{"formula": "the gas-phase dissociative ionization e⁻ + SnMe2(NMe2) → SnMe(NMe2)⁺ + CH3 + 2 e⁻", "xc": "PBE0-D3(BJ)//ωB97X-D3(BJ)", "remark": "not checked against measurements", "thermochemical threshold energy at 0 K [eV]": 8.61}
{"formula": "reaction CoH₂F(g) + e⁻ → CoHF(g) + H⁻(g)", "xc": "r²SCAN-D4//ωB97X-D3(BJ)", "remark": "not checked against measurements; a ground state's spin is unsure; a species has a lower, rearranged form", "thermochemical threshold energy at 0 K [eV]": 0.42}